LC-ωPBE-D3(BJ)/SMD//B3LYP-D4 run on aqueous cleavage of the Si-O bond of Si(OH)2-O in the ring Si(OH)2O(SiH2O) (a cluster model of strained SiO2) by HO2⁻ (keeping its O-O bond), 3 additional explicit water molecules, 1 M etchant, associative mechanism (remark: this method missed its lab check; the change with temperature is unreliable; another of the molecules may react from a side branch more easily) finished: log₁₀(k_TST/s⁻¹) per bond (80 °C, [etchant] = 1 M) = 7.5
r2SCAN-D4/SMD//B3LYP-D4 run on the aqueous cleavage of the Si-N bond of SiF3-NHSiH3 (a cluster model of silicon nitride) by OH⁻, 6 further explicit waters, etchant at 1 mol/L, associative path (remark: this method missed its lab check; the change with temperature is unreliable; ωB97M-V's Si-N barriers are far below those from measured etch rates) finished: log₁₀(k_TST/s⁻¹) per bond (80 °C, [etchant] = 1 M) = 4.8
PBE0-D3(BJ)/SMD//B3LYP-D4 run on aqueous cleavage of the Si-Si bond of SiF3-SiH2CH3 (a cluster model of carbon-doped silicon) by water, +3 explicit H2O, pure H2O, associative (remark: this method missed its lab check; the change with temperature is unreliable; a lower path may exist) finished: log10(k_Eyring/s⁻¹) per bond at 80 °C in pure water = -7.4, log10(k_Eyring/s⁻¹) per bond at 160 °C in pure water = -5.2
LC-ωPBE-D3(BJ)/SMD//B3LYP-D4 run on aqueous Si–N hydrolysis of the SiF3-NHSiH3 cluster model of SiN_x with water as the attacking species, +6 explicit H2O, pure H2O, associative (remark: this method missed its lab check; the change with temperature is unreliable; rough, as its top isn't a saddle; ωB97M-V's Si-N barriers are far below those from measured etch rates) finished: log10(k_Eyring/s⁻¹) per bond at 80 °C in pure water = 7.6, log10(k_Eyring/s⁻¹) per bond at 160 °C in pure water = 7.2